First-principles data

r2SCAN+rVV10 predicts that the etch step (*C)3CF + F(g) → (*C)2CF2 + *C• (F• breaking the C-C back bond) on diamond(111), with one F on each top C atom (0.88 nm² cell) has an interatomic C-F distance in the activated complex (bond made by the reaction) of 1.81 Å, a r‡(C-C), bond cleaved in the reaction of 2.03 Å and a lower-bound estimate of the imaginary harmonic frequency at the transition state of 1066 1/cm.